compound, space group, system, method, remark, result, experimental value
zinc-blende CdSe, -, -, PET-OMat-S (machine-learned potential), -, isotropic average of the lattice thermal conductivity tensor at room temperature 10.37 W/mK; lattice thermal conductivity (κxx + κyy + κzz)/3 at room temperature with one isotope per element 10.68 W/mK, "CdSe (P63mc): thermal conductivity 9 W/(m K) (300 K, approximate)"
ordered Al0.5InGa0.5O3, #187, -, GGA-PBEsol, doubtful: two programs disagree under PBEsol, isotropic average of the lattice thermal conductivity tensor at room temperature 20.21 W/mK; lattice thermal conductivity perpendicular to the c axis at room temperature 21.62 W/mK; lattice thermal conductivity (κxx + κyy + κzz)/3 at room temperature with one isotope per element 20.28 W/mK, -
SiGe, P-4m2, -, PET-OMAD-S (machine-learned potential), -, isotropic average of the lattice thermal conductivity tensor at room temperature 30.56 W/mK; lattice thermal conductivity perpendicular to the c axis at room temperature 34.31 W/mK; lattice thermal conductivity κL along c at room temperature 23.05 W/mK; lattice thermal conductivity (κxx + κyy + κzz)/3 at room temperature with one isotope per element 33.89 W/mK, -
ZnTe, F-43m, at 2 GPa, PET-OMat-S (machine-learned potential), -, isotropic average of the lattice thermal conductivity tensor at room temperature 19.11 W/mK; lattice thermal conductivity (κxx + κyy + κzz)/3 at room temperature with one isotope per element 19.96 W/mK, "ZnTe (cubic, F-43m) at ambient pressure: thermal conductivity 0.18 W/(cm K) (300 K)"